Simulation summary

Formula, System, Theory, W-O Wiberg bond order (bond to the leaving group), W-Br Wiberg bond order (forming bond)
"TS1 (WO2(OH)-OWO2OH + HBr, W–O cleavage, WO3 cluster model, aq.)", "3 further explicit waters, etchant at 1 mol/L, its parts already together, a path on which the metal first binds the new group; at this point: W-Br forms", ωB97M-V/SMD//B3LYP-D4, 1.02, 0.09